With r2SCAN meta-GGA, we obtain for Pd7Al13 (P3m1) a D_calc of 5.65 g cm⁻³, a formation energy with respect to competing phases of 13 meV atom⁻¹, a cohesive energy Ec of 4.47 eV per atom and a DOS at the Fermi level of 0.20 per eV per atom.
With r2SCAN meta-GGA, we obtain for CaCu₂Se₂ (No. 164) a formation energy per atom of -0.98 eV per atom.
Calculations on Ca₁₇AuMo₅ReO₃₆ (No. 1) with r2SCAN meta-GGA yield a volume per atom of 13.9 Å³/atom.
Calculations on Ba₃Sc₂N₄ (No. 15) with r2SCAN meta-GGA yield a volume per atom of 20.3 Å³/atom.